{"compound": "(110) Ge3 Te1 Zr5 surface", "space_group": "Cmcm, No. 63", "method": "DFT (r2SCAN)", "work function Φ [eV]": 4.1}